First-principles data

P on Al's site in wurtzite AlN (P63mc) (net spin 1 μB at charge +1 and 0 μB at charge 0, in a metastable form at charge +1) was studied in HSE06 + one-dimensional multiphonon theory (remark: one charge is never the lowest (negative U); such values missed their lab check badly, and real capture can be far faster), where its σn (direct multiphonon, 300 K, q = +1) equals 5.5e-14 cm², its σn (direct multiphonon, 150 K, q = +1) equals 7.1e-14 cm², its σn (direct multiphonon, 450 K, q = +1) equals 5.4e-14 cm², its direct multiphonon rate coefficient for electron capture at T = 300 K into the defect with initial charge q = +1 equals 1.2e-06 cm³/s and its activation energy of the electron capture cross-section near 300 K, charge state +1 equals 0.00 eV.

Within RPBE//rev-vdW-DF2, the elementary step CCHCHCCHC* → CHCCHCHC* + C* on an Mo/Si-terminated tetragonal MoSi2(110) slab (remark: not checked against measurements) is found to have a ΔE of reaction with adsorbates at infinite separation of 0.35 eV.